Calculations on ZrPdAuIn in F-43m (+2% (111) biaxial strain, out-of-plane dimension fixed) with r²SCAN yield a density of states within about 0.2 eV of the Fermi level of 0.439 states/eV per atom, a mean Fermi velocity of 6.002 10⁵ m/s, an energy relative to the unstrained cell of 14.52 meV/atom and a mean in-plane stress, positive in tension of 5.925 GPa.
Calculations on GaBiTa$_2$O$_8$ in Cm with HSE06 yield a computed smallest direct gap of 4.069 eV.
Calculations on Fe$_4$NiGa$_2$ in R-3m (+1.5% (0001) biaxial strain) with r²SCAN yield a density of states within about 0.2 eV of the Fermi level of 0.500 states/eV per atom, a spin polarisation near the Fermi level of -27.25 %, a largest spin moment on one atom of 2.657 μB, an energy relative to the unstrained cell of 5.733 meV/atom and a mean in-plane stress, positive in tension of 5.021 GPa.
Calculations on FeCu$_2$Al$_4$ in R3m with GGA-PBEsol yield an energy of formation of -0.25 eV/atom.
Calculations on ordered YTe$_{0.5}$S$_{0.5}$ in R3m with HSE03 yield a longitudinal speed of sound in a polycrystal of 5.081 km/s, a transverse speed of sound in a polycrystal of 2.968 km/s and an elastic Debye temperature of 336.5 K.
With HLE17, we obtain for a nanosheet of ordered GeSe$_{0.5}$Te$_{0.5}$ (remark: doubtful) an ionization energy of 5.41 eV.
Calculations on RuAl$_2$ in Fddd with GGA-PBEsol yield a bulk modulus of 180 GPa.
With HSE03, we obtain for MoCo$_4$Al$_5$ in P4/mmm (-1.2% (001) biaxial strain) a density of states within about 0.2 eV of the Fermi level of 0.365 states/eV per atom, an energy relative to the unstrained cell of 4.397 meV/atom and a mean in-plane stress, positive in tension of -4.721 GPa.
Calculations on SrSi$_4$O$_9$ in P-6c2 with rigid-ion Morse (force field) yield a volume of 12.7 Å³/atom.
Calculations on Lu$_4$Sc$_2$CoO$_{12}$ in P1 with MACE-MPA-0 (machine-learned potential) yield a lowest optical phonon at the zone centre (negative if imaginary) of 81.17 cm⁻¹.
With GGA-PBEsol, we obtain for Sr$_2$Zn$_4$Ga$_3$Sn in P-4m2 an energy of formation of -0.37 eV/atom.
Calculations on NbCoMnSi2 in I-4m2 with r²SCAN (remark: not the ground state; doubtful) yield a shear modulus (Hill average) of 77.73 GPa, a Young's modulus (Hill average) of 202.9 GPa, an elastic constant C11 of 245.0 GPa, an elastic constant C12 of 151.7 GPa, an elastic constant C13 of 122.9 GPa and an elastic constant C33 of 275.4 GPa.
Calculations on Ru$_2$BiO$_6$ in P-31m (+1% (0001) biaxial strain) with r²SCAN yield a reflectance at 589 nm of 16.55 %, a refractive index at 589 nm of 2.172, an extinction coefficient at 589 nm of 0.590, a refractive index at 193 nm of 2.120 and an extinction coefficient at 193 nm of 1.786.
With GGA-PBEsol, we obtain for Os$_2$Rh$_5$Cu in I4/mmm a density of 14.83 g/cm³, a mean distance to the nearest neighbour of 2.664 Å, a lattice constant a of 5.348 Å, a lattice constant c of 7.506 Å and a mean distance from the Os site to its 12 nearest neighbours of 2.667 Å.
Calculations on Ti$_2$Ge in I4/mcm with SCAN (remark: doubtful: it includes the strain energy of another functional's geometry) yield an energy of formation of -0.66 eV/atom.
With MS1, we obtain for silver hydrogen difluoride in P6$_3$/mmc (+2.4% (0001) biaxial strain) a computed band gap of 1.89 eV.
Calculations on Pd6Cd in R-3 with HSE06 yield a density of states within about 0.2 eV of the Fermi level of 0.687 states/eV per atom.
Calculations on BaNiGa$_2$ in Cmcm (shear strain of +3.38% between the [001] and [010] directions) with HSE06 yield a computed band gap of 0.00 eV.
Calculations on Ca4MgTe5 in R-3m (at 6 GPa) with GGA-PBEsol yield a volume of 26.9 Å³/atom.
With HSE03, we obtain for HfNbTe4 in P-3m1 a computed band gap of 0.00 eV.
With optPBE-vdW, we obtain for La$_4$Ga$_3$Sn in Pmm2 a volume of 29.5 Å³/atom.
Calculations on Zn$_3$HgSSe$_3$ in Pm with GGA-PBEsol yield a mean electron mass of 0.07 m_e.
With PET-OMat-S (machine-learned potential), we obtain for NiPd$_5$Si$_3$ in I-4m2 a shear modulus (Hill average) of 35.92 GPa, a Young's modulus (Hill average) of 100.0 GPa, an elastic constant C11 of 208.6 GPa, an elastic constant C12 of 123.0 GPa, an elastic constant C13 of 132.9 GPa and an elastic constant C33 of 203.0 GPa.
With HSE06, we obtain for Ti$_6$Nb$_3$FeRu$_2$ in Cmmm (-3% [100] uniaxial strain) a computed band gap of 0.00 eV.